First-principles data

Within GGA-PBE, Mo3Hf3C2N4 [P3m1] is found to have a DOS near E_F (about ±0.4 eV) of 0.430 states/eV per atom. Fe2Mn2N [Pmma] (+1.5% uniaxial strain along [010]) was studied in GGA-PBEsol (remark: doubtful), where its lattice parameter a equals 5.173 Å, its cell length b equals 3.744 Å, its c-axis length equals 5.200 Å, its volumetric mass density equals 7.768 g/cm^3, its mean nearest-neighbor separation equals 1.992 Å and its minimum first-shell coordination distance d_min of Mn equals 1.837 Å. Within PET-OMat-S (machine-learned potential), Fe3Pt4Ni5 [Amm2] (+3% biaxial strain in the (010) plane) is found to have a strain energy of 23.83 meV per atom and an average in-plane stress (tensile positive) of 9.623 GPa. V3Ba4O10 [Fmm2] was studied in PBE+U, where its lattice parameter a equals 5.762 Å, its cell length b equals 28.97 Å and its c-axis length equals 5.741 Å. Al2PAs [Pmn21] was studied in PBE+D3(BJ), where its lowest zone-center optical phonon frequency (negative if imaginary) equals 88.74 cm-1. Within r²SCAN+rVV10, ZrTiGe2O8 [I-4m2] is found to have a cell volume per atom of 11.2 A^3/atom. Within SevenNet-0 (machine-learned potential), GaAlP2 [P3m1] is found to have a cell volume per atom of 20.9 A^3/atom. LuOH [Fddd] (at 9 GPa) was studied in PET-OMAD-S (machine-learned potential), where its cell volume per atom equals 11.9 A^3/atom. Au3Sn [P-6m2] (at 2.5 GPa) was studied in LAK, where its DOS near E_F (about ±0.2 eV) equals 0.293 states/eV per atom and its Fermi velocity averaged over the Fermi surface equals 12.19 10⁵ m/s. Mo2NbTi [C2/m] was studied in LDA (remark: without LO-TO splitting), where its highest phonon wavenumber at q = 0 (without LO–TO splitting) equals 268 cm-1. A sheet of In2SeS (+1.2% uniaxial strain along a shortest lattice vector) was studied in HSE06@PBE, where its calculated band gap equals 2.18 eV. TiZrBa2O6 [P4/mmm] was studied in PW91, where its m_h* (harmonic average over directions) equals 1.271 m_0.